SiI adsorbed on Si-terminated C54-TiSi2(111) precovered with 17.6 Si per nm², 1.36 nm² cell
functional: rev-vdW-DF2
remark: the surface itself rearranges; the layer rearranges into a lower form than its reference; the layer has a lower arrangement that the search missed; the search may have missed a lower arrangement of the layer
nearest-neighbour distance from adsorbate Si to surface Si: 2.35 angstrom
Si–I bond distance in the adsorbate: 2.52 angstrom

a-Si3N4 slab terminated by NH2 (4.3 nm⁻²) and NH (4.3 nm⁻²), reaction N-H* + SnCl4 → N-SnCl3* + HCl, 1.16 nm² of surface per supercell
functional: optB88-vdW//r2SCAN+rVV10
remark: not checked against measurements; its edge-sharing tetrahedra may be unusually reactive; one patch of a glass that a learned potential made; the slab has a lower form
ΔE, separated reactants → adsorbed products: -0.84 eV
ΔE_rxn (separated reactants → separated products): -0.40 eV
gaseous product desorption energy: 0.44 eV

gaseous ZrClI, name: chloroiodozirconium
functional: r2SCAN-D4//ωB97X-D3(BJ)
remark: not a one-electron transition, so may not be a spectrum's first strong band
IP_vert: 7.43 eV

wurtzite GaN in P63mc, Mn on Ga's site, charge +2, spin 1, about C3v symmetry, nucleus: Ga with 4 N at 1.94 to 1.96 Å, 5.53 Å from the atom with the most spin, mean of 3 alike
functional: DD-PBE0 on HSE06 geometries
e²qQ/h for ⁶⁹Ga: 5.81 MHz
integrated spin magnetization in the atom's Voronoi volume: 0.000 electrons

dissociation of adsorbed SiHOH into adsorbed OH and SiH on the Si-terminated (112) surface of tetragonal WSi2
functional: harmonic transition-state theory on rev-vdW-DF2
remark: this method missed its lab check on barriers; a lower minimum than the products' lies just after the saddle
log10 of the reverse reaction rate per site in s⁻¹ at unit coverages and 300 °C: 6.6

AlSb in F-43m, Zn on Al's site, charge -1
functional: PBEsol (partly with r2SCAN force constants) + T-matrix
remark: not checked against measurements; the defect's scattering is probably a little low; a weak resonance can come from the cell's size
resonance frequency for phonon scattering: 1.4 THz

V_O with added F near the a-Al2O3/a-InGaZn4O7 interface, a-InGaZn4O7 side of interface 1, d = 1.0 Å
functional: HISS
remark: one site in one model; shallow levels aren't counted
thermodynamically stable charge state for all Fermi levels in the gap of amorphous InGaZn4O7: 1 e

interstitial H near the pseudomorphic Al0.25Ga0.75N/GaN(0001) interface, 0.1 Å into the Al0.25Ga0.75N from interface 2, the N face, (000-1), of GaN against Al0.25Ga0.75N, bonded to 1 Ga + 1 N at charge +1, bonded to 1 Al + 2 Ga at charge -1
functional: r2SCAN
remark: one site in one model; one charge is only metastable; its depth differs with its charge; the same calculation in HSE06 missed its lab check
trap energy ET − EV for the +1/0 transition, with respect to the GaN valence band: 2.93 eV

amorphous InGaZnO4 of low density (4.75 g/cm³), O atom (bonded to 1 In, 1 Ga and 2 Zn; 2.98 Å from the defect) at an O vacancy holding one H (charge +1; as H on metal; the missing O was bonded to 1 In, 1 Ga and 2 Zn; nearest metals Zn at 1.7 Å, Zn at 1.9 Å, Ga at 2.2 Å, In at 2.5 Å and Zn at 3.1 Å)
functional: r2SCAN
remark: such values missed their lab check; a learned potential made the glass
¹⁷O NMR quadrupolar coupling parameter C_Q: 3.04 MHz
asymmetry ηQ of the quadrupole coupling tensor: 0.44

Al3N4Y in Cm, substitutional O on the N site, ordered alloy, lattice site 2a, coordination shell Al ×2, Y ×2 at avg. 1.99 Å
functional: r2SCAN
remark: a lower state may be missing
unpaired electron count at charge +1: 0.0

gas-phase reaction TiH(NEt2)3 → Ti(NEt2)2 + HNEt2
functional: ωB97M(2)//PBE0-D3(BJ)
remark: not checked against measurements
reaction enthalpy at 298 K: 256.3 kJ mol⁻¹

a shorted capacitor of tetragonal (P4mm) KNbO3 (001) between TiC(001) electrodes, 17 cation planes thick, ending in KO, rock-salt TiC strained to fit the film, abrupt single-domain model
functional: LDA on r2SCAN+rVV10 geometries
remark: the same calculation in r2SCAN+rVV10 missed its lab check; the electrode is strained by up to 8.1%; sensitive to the k-mesh; carriers spilled into the film in r2SCAN+rVV10, so barriers and fields reflect a pinned band edge, not the interface; includes any change in the interface's bonding
n-type SBH difference between polarization states (away from minus toward the electrode): 0.60 eV

dissociative attachment of a free electron to PF2Cl (gas phase, products PF2⁻ and Cl)
functional: PBE0-D3(BJ)//ωB97X-D3(BJ)
remark: not checked against measurements
reaction threshold energy from thermochemistry at 0 K: 3.02 eV

monoclinic ZrO2 in P21/c, Co on Zr's site, in its lowest form at each charge
functional: DD-r2SCAN
remark: the supercell may bias an open shell's anisotropy; not checked against measurements
biaxial strain coefficient of the formation energy, (001) plane, tensile strain positive, charge state q = 0: 107 meV/%
strain derivative of the defect formation energy under uniaxial tension along [100], charge state 0: 1 meV/%

NiSi2 in Fm-3m, chemical (antisite) disorder, long-range order parameter S = 0.89, with 1 fully ordered and 0 fully disordered, static lattice, directionally averaged
functional: LDA + Kubo-Greenwood on PBEsol geometries
remark: not checked against measurements
electrical resistivity in the T → 0 limit: 59.0 μΩ·cm

Al(CH3) overlayer on θ-CuAl2(001) with Al termination, slab area 1.46 × 10⁻¹⁴ cm² per cell
functional: r2SCAN+rVV10//rev-vdW-DF2
remark: not checked against measurements; the surface itself rearranges; lies above a mixture of thinner and denser layers in rev-vdW-DF2
mean energy of formation per adsorbate from Al(s), CH4(g) and H2(g) at 2.7 per nm²: 0.33 eV
mean energy of formation per adsorbate from Al(s), CH4(g) and H2(g) at 4.1 per nm²: 0.22 eV